Computed values

near-interface V_Si in a SiO2/Si0.5Ge0.5(001) stack (Si0.5Ge0.5 strained to Si) (at a depth of 7.9 Å in the Si0.5Ge0.5 from interface 1, with 2 Ge + 2 Si as nearest neighbors) was studied in HSE (remark: one site in one model; this method missed its lab check), where its transition level above valence band of Si0.5Ge0.5 (0/-1) equals 0.25 eV, its transition level below conduction band of Si0.5Ge0.5 (0/-1) equals 0.49 eV, its transition level above valence band of amorphous SiO2 (0/-1) equals 4.21 eV, its transition level below conduction band of amorphous SiO2 (0/-1) equals 3.26 eV, its transition level above valence band of Si0.5Ge0.5 (-1/-2) equals 0.50 eV and its transition level below conduction band of Si0.5Ge0.5 (-1/-2) equals 0.24 eV.